## Nb4VC5 in C2/m
DFT-PBEsol results
remark: without LO-TO splitting
top optical phonon: 675 cm⁻¹

## Cu$_2$Sc$_2$Zn$_3$ in C2/m, no. 12
PET-OMat-S (machine-learned potential) results
remark: without LO-TO splitting
top optical phonon: 232 cm⁻¹

## C$_3$HfNbV in P3m1, no. 156
DFT-PBEsol results
remark: without LO-TO splitting
top optical phonon: 662 cm⁻¹

## Mg2Cd3Se2Te3 in I-4m2
DFT-PBEsol results
remark: without LO-TO splitting
top optical phonon: 290 cm⁻¹

## AlCCrTa in P$\bar{6}$m2, no. 187
DFT-PBEsol results
remark: without LO-TO splitting
top optical phonon: 695 cm⁻¹

## FeNi2 in I4/mmm
PET-OMat-S (machine-learned potential) results
remark: without LO-TO splitting
top optical phonon: 281 cm⁻¹

## AlIn$_3$Pd$_4$ in P4/mmm, no. 123
SevenNet-0 (machine-learned potential) results
remark: without LO-TO splitting
top optical phonon: 258 cm⁻¹

## AgAsO$_4$Zn in I$\bar{4}$, no. 82
DFT-PBEsol results
remark: without LO-TO splitting
top optical phonon: 791 cm⁻¹